DFT results

compound	case	functional	remark	result
Si(nPr)Cl3 adsorbed on bare Mo(110)	coverage 0.89 per nm², intact	r2SCAN+rVV10	at best metastable, as a reacted form is lower in r2SCAN+rVV10	d_min(Cl_ads-Mo_surf) 2.71 Å; largest Si-Cl bond length change upon adsorption 0.038 Å
SiH2Cl2/β-Mo2N(001) (clean surface)	adsorbed without dissociation, 0.69/nm²	r2SCAN+rVV10	the surface is metastable, as it has a lower form; at best metastable, as a reacted form is lower in r2SCAN+rVV10	d_min(Cl_ads-Mo_surf) 2.70 Å; d_min(H_ads-Mo_surf) 2.04 Å; d_min(Si_ads-N_surf) 1.73 Å; largest Si-H bond length change upon adsorption 0.125 Å; largest Si-Cl bond length change upon adsorption 0.121 Å